DFT results

Calculations on Y3Rh2IrIn3 [P-62m] with r2SCAN meta-GGA (remark: metallic, and in good metals electrons carry most of the heat) yield a bulk-to-shear modulus ratio of 3.29, a longitudinal sound velocity of 4.20 km s⁻¹, a transverse wave speed c_T of 1.95 km s⁻¹, a mean acoustic wave velocity of 2.20 km s⁻¹, a T_D of 237 K and a κ_min of 0.59 W/m·K.
With r2SCAN+rVV10, we obtain for C12H18N4O6U [P-1] a bulk-to-shear modulus ratio of 2.28, a longitudinal sound velocity of 3.18 km s⁻¹, a transverse wave speed c_T of 1.67 km s⁻¹, a mean acoustic wave velocity of 1.87 km s⁻¹, a T_D of 263 K and a κ_min of 0.81 W/m·K.
Calculations on La2NiRh4As3 [P-4m2] with r2SCAN meta-GGA (remark: metallic, and in good metals electrons carry most of the heat) yield a bulk-to-shear modulus ratio of 2.87, a longitudinal sound velocity of 4.89 km s⁻¹, a transverse wave speed c_T of 2.39 km s⁻¹, a mean acoustic wave velocity of 2.68 km s⁻¹, a T_D of 304 K and a κ_min of 0.78 W/m·K.
With r2SCAN+U+rVV10, we obtain for CoMoTeO6 [P21212] a bulk-to-shear modulus ratio of 2.00, a longitudinal sound velocity of 4.67 km s⁻¹, a transverse wave speed c_T of 2.56 km s⁻¹, a mean acoustic wave velocity of 2.85 km s⁻¹, a T_D of 363 K and a κ_min of 0.99 W/m·K.
With r2SCAN meta-GGA, we obtain for YBi2O4Te [P4/mmm] (remark: metallic, and in good metals electrons carry most of the heat) a bulk-to-shear modulus ratio of 2.00, a longitudinal sound velocity of 3.81 km s⁻¹, a transverse wave speed c_T of 2.09 km s⁻¹, a mean acoustic wave velocity of 2.33 km s⁻¹, a T_D of 260 K and a κ_min of 0.63 W/m·K.
With r2SCAN meta-GGA, we obtain for scheelite-type CaZnF4 a bulk-to-shear modulus ratio of 4.23, a longitudinal sound velocity of 5.08 km s⁻¹, a transverse wave speed c_T of 2.15 km s⁻¹, a mean acoustic wave velocity of 2.43 km s⁻¹, a T_D of 311 K and a κ_min of 0.96 W/m·K.
With r2SCAN+U, we obtain for K3Ni2F7 [I4/mmm] a bulk-to-shear modulus ratio of 2.01, a longitudinal sound velocity of 5.44 km s⁻¹, a transverse wave speed c_T of 2.98 km s⁻¹, a mean acoustic wave velocity of 3.32 km s⁻¹, a T_D of 409 K and a κ_min of 1.1 W/m·K.
With r2SCAN meta-GGA, we obtain for LaNiCuAl [R3m] (remark: metallic, and in good metals electrons carry most of the heat) a bulk-to-shear modulus ratio of 2.47, a longitudinal sound velocity of 4.53 km s⁻¹, a transverse wave speed c_T of 2.32 km s⁻¹, a mean acoustic wave velocity of 2.60 km s⁻¹, a T_D of 289 K and a κ_min of 0.71 W/m·K.
Calculations on GdMoO4Cl [C2/m] with r2SCAN meta-GGA yield a bulk-to-shear modulus ratio of 3.58, a longitudinal sound velocity of 4.68 km s⁻¹, a transverse wave speed c_T of 2.11 km s⁻¹, a mean acoustic wave velocity of 2.38 km s⁻¹, a T_D of 272 K and a κ_min of 0.73 W/m·K.
With r2SCAN meta-GGA, we obtain for LiPb2B5O10 [P21/m] a bulk-to-shear modulus ratio of 1.93, a longitudinal sound velocity of 4.37 km s⁻¹, a transverse wave speed c_T of 2.42 km s⁻¹, a mean acoustic wave velocity of 2.70 km s⁻¹, a T_D of 358 K and a κ_min of 1.0 W/m·K.
With r2SCAN meta-GGA, we obtain for CaIrIn4 [Pmma] (remark: metallic, and in good metals electrons carry most of the heat) a bulk-to-shear modulus ratio of 1.81, a longitudinal sound velocity of 3.91 km s⁻¹, a transverse wave speed c_T of 2.20 km s⁻¹, a mean acoustic wave velocity of 2.45 km s⁻¹, a T_D of 256 K and a κ_min of 0.57 W/m·K.
With r2SCAN meta-GGA, we obtain for Sc10Ge3Sb3 [P-62m] (remark: metallic, and in good metals electrons carry most of the heat) a bulk-to-shear modulus ratio of 1.47, a longitudinal sound velocity of 5.71 km s⁻¹, a transverse wave speed c_T of 3.41 km s⁻¹, a mean acoustic wave velocity of 3.77 km s⁻¹, a T_D of 404 K and a κ_min of 0.90 W/m·K.
With r2SCAN meta-GGA, we obtain for SrScNi10 [Pmmm] (remark: metallic, and in good metals electrons carry most of the heat) a bulk-to-shear modulus ratio of 2.11, a longitudinal sound velocity of 5.63 km s⁻¹, a transverse wave speed c_T of 3.04 km s⁻¹, a mean acoustic wave velocity of 3.39 km s⁻¹, a T_D of 426 K and a κ_min of 1.2 W/m·K.
With r2SCAN meta-GGA, we obtain for Ba4ZnSi3 [Pmm2] (remark: metallic, and in good metals electrons carry most of the heat) a bulk-to-shear modulus ratio of 1.60, a longitudinal sound velocity of 3.40 km s⁻¹, a transverse wave speed c_T of 1.98 km s⁻¹, a mean acoustic wave velocity of 2.20 km s⁻¹, a T_D of 204 K and a κ_min of 0.40 W/m·K.
With r2SCAN meta-GGA, we obtain for spinel MgIn2O4 [Fd-3m] a bulk-to-shear modulus ratio of 2.27, a longitudinal sound velocity of 6.30 km s⁻¹, a transverse wave speed c_T of 3.32 km s⁻¹, a mean acoustic wave velocity of 3.71 km s⁻¹, a T_D of 473 K and a κ_min of 1.3 W/m·K.
With r2SCAN meta-GGA, we obtain for SrAl3Ge [I4mm] (remark: metallic, and in good metals electrons carry most of the heat) a bulk-to-shear modulus ratio of 2.80, a longitudinal sound velocity of 4.78 km s⁻¹, a transverse wave speed c_T of 2.35 km s⁻¹, a mean acoustic wave velocity of 2.64 km s⁻¹, a T_D of 282 K and a κ_min of 0.68 W/m·K.
Calculations on Mg14TiCu [P-6m2] with r2SCAN meta-GGA (remark: metallic, and in good metals electrons carry most of the heat) yield a bulk-to-shear modulus ratio of 1.78, a longitudinal sound velocity of 5.94 km s⁻¹, a transverse wave speed c_T of 3.37 km s⁻¹, a mean acoustic wave velocity of 3.74 km s⁻¹, a T_D of 403 K and a κ_min of 0.92 W/m·K.
Calculations on Ti4Ni2Ga5 [P2/m] with r2SCAN meta-GGA (remark: metallic, and in good metals electrons carry most of the heat) yield a bulk-to-shear modulus ratio of 1.80, a longitudinal sound velocity of 5.81 km s⁻¹, a transverse wave speed c_T of 3.28 km s⁻¹, a mean acoustic wave velocity of 3.65 km s⁻¹, a T_D of 442 K and a κ_min of 1.1 W/m·K.
With r2SCAN meta-GGA, we obtain for NaGdTiO4 [P4/nmm] a bulk-to-shear modulus ratio of 2.21, a longitudinal sound velocity of 6.03 km s⁻¹, a transverse wave speed c_T of 3.21 km s⁻¹, a mean acoustic wave velocity of 3.58 km s⁻¹, a T_D of 459 K and a κ_min of 1.3 W/m·K.
With r2SCAN+U, we obtain for Fe(H2PO4)3 [R-3c] a bulk-to-shear modulus ratio of 2.30, a longitudinal sound velocity of 5.44 km s⁻¹, a transverse wave speed c_T of 2.85 km s⁻¹, a mean acoustic wave velocity of 3.19 km s⁻¹, a T_D of 412 K and a κ_min of 1.2 W/m·K.
Calculations on SrLa2Ag2Al7 [R-3m] with r2SCAN meta-GGA (remark: metallic, and in good metals electrons carry most of the heat) yield a bulk-to-shear modulus ratio of 1.49, a longitudinal sound velocity of 5.24 km s⁻¹, a transverse wave speed c_T of 3.12 km s⁻¹, a mean acoustic wave velocity of 3.45 km s⁻¹, a T_D of 370 K and a κ_min of 0.83 W/m·K.
Calculations on YPd8Cu4 [I4/mmm] with r2SCAN meta-GGA (remark: metallic, and in good metals electrons carry most of the heat) yield a bulk-to-shear modulus ratio of 3.04, a longitudinal sound velocity of 4.76 km s⁻¹, a transverse wave speed c_T of 2.28 km s⁻¹, a mean acoustic wave velocity of 2.56 km s⁻¹, a T_D of 310 K and a κ_min of 0.86 W/m·K.
Calculations on ZrCoSi2 [Immm] with r2SCAN meta-GGA (remark: metallic, and in good metals electrons carry most of the heat) yield a bulk-to-shear modulus ratio of 1.74, a longitudinal sound velocity of 7.10 km s⁻¹, a transverse wave speed c_T of 4.05 km s⁻¹, a mean acoustic wave velocity of 4.50 km s⁻¹, a T_D of 548 K and a κ_min of 1.4 W/m·K.
With r2SCAN meta-GGA, we obtain for La2IrPdAs2O2 [P-4m2] (remark: metallic, and in good metals electrons carry most of the heat) a bulk-to-shear modulus ratio of 2.67, a longitudinal sound velocity of 4.08 km s⁻¹, a transverse wave speed c_T of 2.04 km s⁻¹, a mean acoustic wave velocity of 2.29 km s⁻¹, a T_D of 257 K and a κ_min of 0.65 W/m·K.
Calculations on Hf4S [P2/c] with r2SCAN meta-GGA (remark: metallic, and in good metals electrons carry most of the heat) yield a bulk-to-shear modulus ratio of 1.88, a longitudinal sound velocity of 4.22 km s⁻¹, a transverse wave speed c_T of 2.35 km s⁻¹, a mean acoustic wave velocity of 2.62 km s⁻¹, a T_D of 282 K and a κ_min of 0.65 W/m·K.
Calculations on Sr2ZnBiP [Cmc21] with r2SCAN+rVV10 yield a bulk-to-shear modulus ratio of 1.67, a longitudinal sound velocity of 3.69 km s⁻¹, a transverse wave speed c_T of 2.13 km s⁻¹, a mean acoustic wave velocity of 2.36 km s⁻¹, a T_D of 230 K and a κ_min of 0.47 W/m·K.
Calculations on La2Co3CuAs4 [P-4m2] with r2SCAN meta-GGA (remark: metallic, and in good metals electrons carry most of the heat) yield a bulk-to-shear modulus ratio of 1.72, a longitudinal sound velocity of 5.09 km s⁻¹, a transverse wave speed c_T of 2.91 km s⁻¹, a mean acoustic wave velocity of 3.24 km s⁻¹, a T_D of 373 K and a κ_min of 0.91 W/m·K.
Calculations on Hf2Nb2Rh [I4/mmm] with r2SCAN meta-GGA (remark: metallic, and in good metals electrons carry most of the heat) yield a bulk-to-shear modulus ratio of 2.84, a longitudinal sound velocity of 4.51 km s⁻¹, a transverse wave speed c_T of 2.21 km s⁻¹, a mean acoustic wave velocity of 2.48 km s⁻¹, a T_D of 280 K and a κ_min of 0.72 W/m·K.
Calculations on SrCaZn2In2 [P-3m1] with r2SCAN meta-GGA (remark: metallic, and in good metals electrons carry most of the heat) yield a bulk-to-shear modulus ratio of 1.28, a longitudinal sound velocity of 4.09 km s⁻¹, a transverse wave speed c_T of 2.53 km s⁻¹, a mean acoustic wave velocity of 2.79 km s⁻¹, a T_D of 282 K and a κ_min of 0.59 W/m·K.
Calculations on Y5SeS5 [C2/m] with r2SCAN meta-GGA (remark: metallic, and in good metals electrons carry most of the heat) yield a bulk-to-shear modulus ratio of 1.68, a longitudinal sound velocity of 5.64 km s⁻¹, a transverse wave speed c_T of 3.25 km s⁻¹, a mean acoustic wave velocity of 3.61 km s⁻¹, a T_D of 375 K and a κ_min of 0.82 W/m·K.
Calculations on BaPdTe [P63/mmc] with r2SCAN+rVV10 yield a bulk-to-shear modulus ratio of 2.05, a longitudinal sound velocity of 3.66 km s⁻¹, a transverse wave speed c_T of 1.99 km s⁻¹, a mean acoustic wave velocity of 2.22 km s⁻¹, a T_D of 216 K and a κ_min of 0.45 W/m·K.
Calculations on CaMgP2Se6 [R3] with r2SCAN+rVV10 yield a bulk-to-shear modulus ratio of 1.60, a longitudinal sound velocity of 3.42 km s⁻¹, a transverse wave speed c_T of 2.00 km s⁻¹, a mean acoustic wave velocity of 2.22 km s⁻¹, a T_D of 225 K and a κ_min of 0.48 W/m·K.